Calculated properties

| formula | space group | method | result |
|---|---|---|---|
| Lu2O3 (lutetia) | Ia-3, No. 206 | PBE | elastic constant C33 228 GPa; elastic constant C44 76.5 GPa; elastic constant C66 76.5 GPa |
| olivine-type Mg2GeSe4 | - | LAK | lattice constant a 13.603 Å; lattice constant b 7.904 Å; lattice constant c 6.392 Å |